Computed values

According to r2SCAN+rVV10, TmBi in Fm-3m has a vibrational free energy at 50 K of 15 meV per atom, a vibrational free energy at 100 K of 7 meV per atom, a vibrational free energy at 200 K of -24 meV per atom, a vibrational free energy at 298 K of -68 meV per atom, a vibrational free energy at 600 K of -246 meV per atom and a vibrational free energy at 1000 K of -542 meV per atom.
At the r2SCAN level, ZnSbF7 in Imma shows a vibrational free energy at 50 K of 53 meV per atom, a vibrational free energy at 100 K of 50 meV per atom, a vibrational free energy at 200 K of 34 meV per atom, a vibrational free energy at 298 K of 11 meV per atom, a vibrational free energy at 600 K of -100 meV per atom and a vibrational free energy at 1000 K of -304 meV per atom.
According to r2SCAN, β-FeP4 in C2/c has a vibrational free energy at 50 K of 63 meV per atom, a vibrational free energy at 100 K of 63 meV per atom, a vibrational free energy at 200 K of 56 meV per atom, a vibrational free energy at 298 K of 43 meV per atom, a vibrational free energy at 600 K of -36 meV per atom and a vibrational free energy at 1000 K of -198 meV per atom.
According to r2SCAN+U, crednerite CuMnO2 has a vibrational free energy at 50 K of 63 meV per atom, a vibrational free energy at 100 K of 61 meV per atom, a vibrational free energy at 200 K of 50 meV per atom, a vibrational free energy at 298 K of 31 meV per atom, a vibrational free energy at 600 K of -62 meV per atom and a vibrational free energy at 1000 K of -241 meV per atom.
According to r2SCAN, orthorhombic TiRu3O8 in Immm has a vibrational free energy at 50 K of 73 meV per atom, a vibrational free energy at 100 K of 72 meV per atom, a vibrational free energy at 200 K of 66 meV per atom, a vibrational free energy at 298 K of 52 meV per atom, a vibrational free energy at 600 K of -23 meV per atom and a vibrational free energy at 1000 K of -177 meV per atom.
At the r2SCAN+U level, rhombohedral YMn3(BO3)4 in R3 shows a vibrational free energy at 50 K of 98 meV per atom, a vibrational free energy at 100 K of 97 meV per atom, a vibrational free energy at 200 K of 91 meV per atom, a vibrational free energy at 298 K of 79 meV per atom, a vibrational free energy at 600 K of 12 meV per atom and a vibrational free energy at 1000 K of -128 meV per atom.
According to r2SCAN+rVV10, monoclinic Sn2O(C4O4)·H2O in C2/m has a vibrational free energy at 50 K of 130 meV per atom, a vibrational free energy at 100 K of 128 meV per atom, a vibrational free energy at 200 K of 118 meV per atom, a vibrational free energy at 298 K of 102 meV per atom, a vibrational free energy at 600 K of 25 meV per atom and a vibrational free energy at 1000 K of -123 meV per atom.
At the r2SCAN level, Cs2LiVO4 in Cmc21 shows a vibrational free energy at 50 K of 58 meV per atom, a vibrational free energy at 100 K of 54 meV per atom, a vibrational free energy at 200 K of 37 meV per atom, a vibrational free energy at 298 K of 12 meV per atom, a vibrational free energy at 600 K of -102 meV per atom and a vibrational free energy at 1000 K of -309 meV per atom.
According to r2SCAN, triclinic Sr4Zr4O11 in P1 has a vibrational free energy at 50 K of 53 meV per atom, a vibrational free energy at 100 K of 50 meV per atom, a vibrational free energy at 200 K of 38 meV per atom, a vibrational free energy at 298 K of 17 meV per atom, a vibrational free energy at 600 K of -86 meV per atom and a vibrational free energy at 1000 K of -280 meV per atom.
According to r2SCAN, tetragonal NdZnSbO in P4/nmm has a vibrational free energy at 50 K of 33 meV per atom, a vibrational free energy at 100 K of 28 meV per atom, a vibrational free energy at 200 K of 7 meV per atom, a vibrational free energy at 298 K of -24 meV per atom, a vibrational free energy at 600 K of -162 meV per atom and a vibrational free energy at 1000 K of -404 meV per atom.
At the r2SCAN+rVV10 level, monoclinic In2S5 in Cc shows a vibrational free energy at 50 K of 37 meV per atom, a vibrational free energy at 100 K of 32 meV per atom, a vibrational free energy at 200 K of 13 meV per atom, a vibrational free energy at 298 K of -16 meV per atom, a vibrational free energy at 600 K of -148 meV per atom and a vibrational free energy at 1000 K of -381 meV per atom.
According to r2SCAN, hexagonal Ca3La3(BO3)5 in P6_3mc has a vibrational free energy at 50 K of 90 meV per atom, a vibrational free energy at 100 K of 89 meV per atom, a vibrational free energy at 200 K of 81 meV per atom, a vibrational free energy at 298 K of 66 meV per atom, a vibrational free energy at 600 K of -11 meV per atom and a vibrational free energy at 1000 K of -164 meV per atom.
According to r2SCAN+rVV10, triclinic Li2C2N8·2H2O in P-1 has a vibrational free energy at 50 K of 166 meV per atom, a vibrational free energy at 100 K of 165 meV per atom, a vibrational free energy at 200 K of 160 meV per atom, a vibrational free energy at 298 K of 150 meV per atom, a vibrational free energy at 600 K of 98 meV per atom and a vibrational free energy at 1000 K of -13 meV per atom.
At the r2SCAN level, monoclinic Ag2Pt3O8 in C2/m shows a vibrational free energy at 50 K of 64 meV per atom, a vibrational free energy at 100 K of 61 meV per atom, a vibrational free energy at 200 K of 50 meV per atom, a vibrational free energy at 298 K of 31 meV per atom, a vibrational free energy at 600 K of -63 meV per atom and a vibrational free energy at 1000 K of -243 meV per atom.
At the r2SCAN+rVV10 level, monoclinic VOF3 in P2_1/c shows a vibrational free energy at 50 K of 69 meV per atom, a vibrational free energy at 100 K of 68 meV per atom, a vibrational free energy at 200 K of 58 meV per atom, a vibrational free energy at 298 K of 41 meV per atom, a vibrational free energy at 600 K of -48 meV per atom and a vibrational free energy at 1000 K of -220 meV per atom.
At the r2SCAN level, trigonal PbAc3Ga5O14 in P321 shows a vibrational free energy at 50 K of 61 meV per atom, a vibrational free energy at 100 K of 58 meV per atom, a vibrational free energy at 200 K of 46 meV per atom, a vibrational free energy at 298 K of 26 meV per atom, a vibrational free energy at 600 K of -72 meV per atom and a vibrational free energy at 1000 K of -258 meV per atom.